DFT results

Within PBEsol ΔSCF on r²SCAN+rVV10 geometries, a Ti atom (bonded to 4 Br, and to 4 Ir of the surface) of intact adsorbed TiBr4 on bare Ir(111) (coverage 0.98 per nm²) (remark: its lab check passed, but had no case like this; its calibration, in a metal, may not carry over; less sure for a transition metal in a compound) is found to have a Ti 2p3/2 core-level binding energy relative to E_F (calibrated against one experimental peak) of 454.96 eV.